According to r²SCAN, Pd3InSn in C2/m has a lattice constant a of 9.862 Å, a lattice constant b of 4.033 Å, a lattice constant c of 8.678 Å, a density of 10.67 g/cm³, a mean distance to the nearest neighbour of 2.720 Å and a β of the conventional cell of 94.11 °.